Mg4Ge2SnSiN8 (space group #1)
functional: DFT-PBE
mixing energy relative to Mg2GeSiN4 and Mg2GeSnN4 in the Pc structure: 18.80 meV per atom